Calculated properties

crystal	case	theory	remark	relative energy referenced to the average of the two adjacent charge states (if positive, not stable at any Fermi level) [eV]
a-InGaZnO (In:Ga:Zn = 1:2:1)	O vacancy holding one H (charge 0; as H on metal; the missing O was bonded to 1 In and 2 Zn; nearest metals Zn at 1.8 Å, Zn at 1.8 Å, In at 2.6 Å, Ga at 3.3 Å and Ga at 3.7 Å)	HSE06	not checked against measurements; a learned potential made the glass	0.87
a-InGaZnO (In:Ga:Zn = 3:2:1)	O vacancy (charge +1; the missing O was bonded to 1 In, 1 Ga and 1 Zn; nearest metals In at 2.2 Å, Ga at 2.5 Å, Zn at 2.6 Å, Zn at 2.7 Å and In at 3.4 Å)	HSE06	not checked against measurements; a learned potential made the glass; it may ionize in a larger cell	0.18